r2SCAN gives the neutral Vac$_{\mathrm{Sb}}$ defect in Cu$_3$Mg$_2$SbO$_6$ in R$\bar{3}$c, No. 167 (Sb-rich) (remark: ends as Cu on Sb's site, 4.6 Å from a vacancy of Cu) a defect formation energy of 5.33 eV.
r2SCAN predicts that the neutral point defect Vac_{Ca} in Ca2AuN in Cmcm (Ca-rich chemical potential, lattice site 4c, frac. coords. [0, 0.28, 0.25]) (remark: ends as Au on Ca's site beside a vacancy of Au) has a defect formation energy of 3.34 eV.
r2SCAN gives the neutral Vac$_{\mathrm{Ba}}$ defect in Ba$_2$CaAg$_2$ in P4/mbm, No. 127 (Ba-rich) (remark: ends as Ca on Ba's site beside a vacancy of Ca) a defect formation energy of 0.77 eV.
r2SCAN gives the neutral Vac$_{\mathrm{Ta}}$ defect in Ta$_2$Co in I4/mcm, No. 140 (Ta-rich) (remark: ends as Co on Ta's site beside a vacancy of Co) a defect formation energy of 3.36 eV.